{"formula": "Ca2BiF", "sg": "P2_1/c", "case": "temperature: 900, carriers: electrons, doping: 19", "xc": "r²SCAN", "electron drift mobility along the second-best axis at T = 900 K from AMSET [cm²/(V s)]": 5, "Fröhlich scattering fraction for electrons in the impurity-free crystal at 900 K [%]": 98, "1/τ_POP (electrons, pure crystal, 900 K) [per ps]": 467.6, "AMSET-calculated mobility at 900 K for an electron concentration of 10¹⁹ cm⁻³ [cm²/(V s)]": 4, "electrical conductivity σ calculated with AMSET for 10¹⁹ cm⁻³ electron doping at 900 K [S/cm]": 6, "n-type PF_max at 900 K (AMSET, best axis) [μW/(cm K²)]": 10.2}
{"formula": "Ag3VO4", "sg": "C2/c", "case": "temperature: 900, carriers: electrons, doping: 19", "xc": "r²SCAN", "electron drift mobility along the second-best axis at T = 900 K from AMSET [cm²/(V s)]": 2, "Fröhlich scattering fraction for electrons in the impurity-free crystal at 900 K [%]": 93, "1/τ_POP (electrons, pure crystal, 900 K) [per ps]": 587.6, "AMSET-calculated mobility at 900 K for an electron concentration of 10¹⁹ cm⁻³ [cm²/(V s)]": 2, "electrical conductivity σ calculated with AMSET for 10¹⁹ cm⁻³ electron doping at 900 K [S/cm]": 3, "n-type PF_max at 900 K (AMSET, best axis) [μW/(cm K²)]": 7.6}
{"formula": "Y3GaS6", "sg": "Cmc2_1", "case": "temperature: 900, carriers: electrons, doping: 19", "xc": "r²SCAN", "electron drift mobility along the second-best axis at T = 900 K from AMSET [cm²/(V s)]": 3, "Fröhlich scattering fraction for electrons in the impurity-free crystal at 900 K [%]": 97, "1/τ_POP (electrons, pure crystal, 900 K) [per ps]": 450.2, "AMSET-calculated mobility at 900 K for an electron concentration of 10¹⁹ cm⁻³ [cm²/(V s)]": 3, "electrical conductivity σ calculated with AMSET for 10¹⁹ cm⁻³ electron doping at 900 K [S/cm]": 5, "n-type PF_max at 900 K (AMSET, best axis) [μW/(cm K²)]": 9.4}
{"formula": "LaVN3", "sg": "P1", "case": "temperature: 900, carriers: electrons, doping: 19", "xc": "r²SCAN", "electron drift mobility along the second-best axis at T = 900 K from AMSET [cm²/(V s)]": 2, "Fröhlich scattering fraction for electrons in the impurity-free crystal at 900 K [%]": 90, "1/τ_POP (electrons, pure crystal, 900 K) [per ps]": 383.7, "AMSET-calculated mobility at 900 K for an electron concentration of 10¹⁹ cm⁻³ [cm²/(V s)]": 2, "electrical conductivity σ calculated with AMSET for 10¹⁹ cm⁻³ electron doping at 900 K [S/cm]": 3, "n-type PF_max at 900 K (AMSET, best axis) [μW/(cm K²)]": 14.4}
{"formula": "CdInAlTe4", "sg": "I-4", "case": "temperature: 900, carriers: electrons, doping: 19", "xc": "r²SCAN", "electron drift mobility along the second-best axis at T = 900 K from AMSET [cm²/(V s)]": 21, "Fröhlich scattering fraction for electrons in the impurity-free crystal at 900 K [%]": 96, "1/τ_POP (electrons, pure crystal, 900 K) [per ps]": 178.0, "AMSET-calculated mobility at 900 K for an electron concentration of 10¹⁹ cm⁻³ [cm²/(V s)]": 14, "electrical conductivity σ calculated with AMSET for 10¹⁹ cm⁻³ electron doping at 900 K [S/cm]": 23, "n-type PF_max at 900 K (AMSET, best axis) [μW/(cm K²)]": 19.1}
{"formula": "Ag2MgGeTe4", "sg": "I-4", "case": "temperature: 900, carriers: electrons, doping: 19", "xc": "r²SCAN", "electron drift mobility along the second-best axis at T = 900 K from AMSET [cm²/(V s)]": 36, "Fröhlich scattering fraction for electrons in the impurity-free crystal at 900 K [%]": 83, "1/τ_POP (electrons, pure crystal, 900 K) [per ps]": 83.1, "AMSET-calculated mobility at 900 K for an electron concentration of 10¹⁹ cm⁻³ [cm²/(V s)]": 27, "electrical conductivity σ calculated with AMSET for 10¹⁹ cm⁻³ electron doping at 900 K [S/cm]": 44, "n-type PF_max at 900 K (AMSET, best axis) [μW/(cm K²)]": 13.0}
{"formula": "WTeSe", "sg": "P-3m1", "case": "temperature: 900, carriers: electrons, doping: 19", "xc": "r²SCAN", "electron drift mobility along the second-best axis at T = 900 K from AMSET [cm²/(V s)]": 70, "Fröhlich scattering fraction for electrons in the impurity-free crystal at 900 K [%]": 58, "1/τ_POP (electrons, pure crystal, 900 K) [per ps]": 18.0, "AMSET-calculated mobility at 900 K for an electron concentration of 10¹⁹ cm⁻³ [cm²/(V s)]": 35, "electrical conductivity σ calculated with AMSET for 10¹⁹ cm⁻³ electron doping at 900 K [S/cm]": 57, "electron DP constant [eV]": 2.0}
{"formula": "Cu2ZnGeTeS3", "sg": "Cm", "case": "temperature: 900, carriers: electrons, doping: 19", "xc": "r²SCAN", "electron drift mobility along the second-best axis at T = 900 K from AMSET [cm²/(V s)]": 56, "Fröhlich scattering fraction for electrons in the impurity-free crystal at 900 K [%]": 84, "1/τ_POP (electrons, pure crystal, 900 K) [per ps]": 72.2, "AMSET-calculated mobility at 900 K for an electron concentration of 10¹⁹ cm⁻³ [cm²/(V s)]": 40, "electrical conductivity σ calculated with AMSET for 10¹⁹ cm⁻³ electron doping at 900 K [S/cm]": 65, "AMSET n-type PF_best/PF_worst at 900 K and the optimal doping for the best axis": 1.8}
{"formula": "BiAlTeO6", "sg": "P312", "case": "temperature: 900, carriers: electrons, doping: 19", "xc": "r²SCAN", "electron drift mobility along the second-best axis at T = 900 K from AMSET [cm²/(V s)]": 2, "Fröhlich scattering fraction for electrons in the impurity-free crystal at 900 K [%]": 96, "1/τ_POP (electrons, pure crystal, 900 K) [per ps]": 755.8, "AMSET-calculated mobility at 900 K for an electron concentration of 10¹⁹ cm⁻³ [cm²/(V s)]": 2, "electrical conductivity σ calculated with AMSET for 10¹⁹ cm⁻³ electron doping at 900 K [S/cm]": 4, "n-type PF_max at 900 K (AMSET, best axis) [μW/(cm K²)]": 3.1}